Computed values

G0W0@ωB97X-D3(BJ)//ωB97X-D3(BJ) predicts that gaseous InCl2(OH2) (name: aquadichloroindium) (remark: not checked against measurements) has an electron binding energy of occupied level 13, numbered downward from the highest with degenerate levels taken together of 24.2 eV, an electron binding energy of occupied level 14, numbered downward from the highest with degenerate levels taken together of 25.4 eV, an electron binding energy of occupied level 15, numbered downward from the highest with degenerate levels taken together of 25.4 eV, an electron binding energy of occupied level 16, numbered downward from the highest with degenerate levels taken together of 25.4 eV and an electron binding energy of occupied level 17, numbered downward from the highest with degenerate levels taken together of 34.1 eV.
G0W0@ωB97X-D3(BJ)//ωB97X-D3(BJ) gives gaseous SnCl2(NH2) (name: amidodichlorotin) (remark: not checked against measurements) an electron binding energy of occupied level 13, numbered downward from the highest with degenerate levels taken together of 16.8 eV, an electron binding energy of occupied level 14, numbered downward from the highest with degenerate levels taken together of 17.0 eV, an electron binding energy of occupied level 15, numbered downward from the highest with degenerate levels taken together of 24.5 eV, an electron binding energy of occupied level 16, numbered downward from the highest with degenerate levels taken together of 24.9 eV and an electron binding energy of occupied level 17, numbered downward from the highest with degenerate levels taken together of 26.9 eV.
G0W0@ωB97X-D3(BJ)//ωB97X-D3(BJ) predicts that gaseous SnF2I (name: difluoroiodotin) (remark: not checked against measurements) has an electron binding energy of occupied level 13, numbered downward from the highest with degenerate levels taken together of 22.0 eV and an electron binding energy of occupied level 14, numbered downward from the highest with degenerate levels taken together of 35.4 eV.
G0W0@ωB97X-D3(BJ)//ωB97X-D3(BJ) gives gaseous ScEt2(NH2) (name: amidodiethylscandium) (remark: not checked against measurements) an electron binding energy of occupied level 13, numbered downward from the highest with degenerate levels taken together of 19.6 eV, an electron binding energy of occupied level 14, numbered downward from the highest with degenerate levels taken together of 23.9 eV, an electron binding energy of occupied level 15, numbered downward from the highest with degenerate levels taken together of 25.0 eV and an electron binding energy of occupied level 16, numbered downward from the highest with degenerate levels taken together of 37.5 eV.
G0W0@ωB97X-D3(BJ)//ωB97X-D3(BJ) predicts that gaseous SiCpCl2 (name: dichloro(cyclopentadienyl)silicon) (remark: not checked against measurements) has an electron binding energy of occupied level 13, numbered downward from the highest with degenerate levels taken together of 14.2 eV, an electron binding energy of occupied level 14, numbered downward from the highest with degenerate levels taken together of 14.3 eV, an electron binding energy of occupied level 15, numbered downward from the highest with degenerate levels taken together of 14.7 eV, an electron binding energy of occupied level 16, numbered downward from the highest with degenerate levels taken together of 16.6 eV, an electron binding energy of occupied level 17, numbered downward from the highest with degenerate levels taken together of 17.0 eV and an electron binding energy of occupied level 18, numbered downward from the highest with degenerate levels taken together of 17.6 eV.
G0W0@ωB97X-D3(BJ)//ωB97X-D3(BJ) gives gaseous Ta(NEt2)2 (name: bis(diethylamido)tantalum) (remark: not checked against measurements) an electron binding energy of occupied level 13, numbered downward from the highest with degenerate levels taken together of 14.3 eV, an electron binding energy of occupied level 14, numbered downward from the highest with degenerate levels taken together of 14.5 eV, an electron binding energy of occupied level 15, numbered downward from the highest with degenerate levels taken together of 15.6 eV, an electron binding energy of occupied level 16, numbered downward from the highest with degenerate levels taken together of 16.0 eV, an electron binding energy of occupied level 17, numbered downward from the highest with degenerate levels taken together of 16.4 eV and an electron binding energy of occupied level 18, numbered downward from the highest with degenerate levels taken together of 18.8 eV.
G0W0@ωB97X-D3(BJ)//ωB97X-D3(BJ) predicts that gaseous SiMe3(OAc) (name: (acetato)trimethylsilane) has an electron binding energy of occupied level 13, numbered downward from the highest with degenerate levels taken together of 16.1 eV, an electron binding energy of occupied level 14, numbered downward from the highest with degenerate levels taken together of 16.3 eV, an electron binding energy of occupied level 15, numbered downward from the highest with degenerate levels taken together of 16.7 eV and an electron binding energy of occupied level 16, numbered downward from the highest with degenerate levels taken together of 19.7 eV.
G0W0@ωB97X-D3(BJ)//ωB97X-D3(BJ) predicts that gaseous OsF5 (name: osmium pentafluoride) (remark: not checked against measurements) has an electron binding energy of occupied level 13, numbered downward from the highest with degenerate levels taken together of 19.0 eV, an electron binding energy of occupied level 14, numbered downward from the highest with degenerate levels taken together of 19.3 eV, an electron binding energy of occupied level 15, numbered downward from the highest with degenerate levels taken together of 37.0 eV, an electron binding energy of occupied level 16, numbered downward from the highest with degenerate levels taken together of 37.8 eV and an electron binding energy of occupied level 17, numbered downward from the highest with degenerate levels taken together of 38.4 eV.
G0W0@ωB97X-D3(BJ)//ωB97X-D3(BJ) gives gaseous HfI(NMe2) (name: (dimethylamido)iodohafnium) (remark: not checked against measurements) an electron binding energy of occupied level 13, numbered downward from the highest with degenerate levels taken together of 27.7 eV.
G0W0@ωB97X-D3(BJ)//ωB97X-D3(BJ) predicts that gaseous NbCl5(SMe2) (name: pentachloro(dimethyl sulfide)niobium) (remark: not checked against measurements) has an electron binding energy of occupied level 13, numbered downward from the highest with degenerate levels taken together of 16.3 eV, an electron binding energy of occupied level 14, numbered downward from the highest with degenerate levels taken together of 20.7 eV, an electron binding energy of occupied level 15, numbered downward from the highest with degenerate levels taken together of 23.6 eV, an electron binding energy of occupied level 16, numbered downward from the highest with degenerate levels taken together of 24.4 eV, an electron binding energy of occupied level 17, numbered downward from the highest with degenerate levels taken together of 24.9 eV and an electron binding energy of occupied level 18, numbered downward from the highest with degenerate levels taken together of 26.1 eV.
G0W0@ωB97X-D3(BJ)//ωB97X-D3(BJ) gives gaseous Ta(NtBu)(NEt2) (name: (tert-butylimido)(diethylamido)tantalum) (remark: not checked against measurements) an electron binding energy of occupied level 13, numbered downward from the highest with degenerate levels taken together of 15.0 eV, an electron binding energy of occupied level 14, numbered downward from the highest with degenerate levels taken together of 15.1 eV, an electron binding energy of occupied level 15, numbered downward from the highest with degenerate levels taken together of 16.3 eV, an electron binding energy of occupied level 16, numbered downward from the highest with degenerate levels taken together of 16.7 eV, an electron binding energy of occupied level 17, numbered downward from the highest with degenerate levels taken together of 17.4 eV and an electron binding energy of occupied level 18, numbered downward from the highest with degenerate levels taken together of 19.1 eV.
G0W0@ωB97X-D3(BJ)//ωB97X-D3(BJ) gives gaseous Ni(CO)3(OH2) (name: aquatricarbonylnickel) (remark: not checked against measurements) an electron binding energy of occupied level 13, numbered downward from the highest with degenerate levels taken together of 34.6 eV.